Within r2SCAN meta-GGA, Ca2Ni4GeP3 in P-4m2 is found to have a formation enthalpy of -0.80 eV/atom.
Within r2SCAN+rVV10, Sr3GeN in Pm-3m is found to have a formation enthalpy of -0.69 eV/atom.
Within r2SCAN+U+rVV10, Ca3MnI8 in R-3m is found to have a formation enthalpy of -1.59 eV/atom.
MoCo3Ga2 in P4/mmm was studied in r2SCAN meta-GGA, where its formation enthalpy equals -0.10 eV/atom.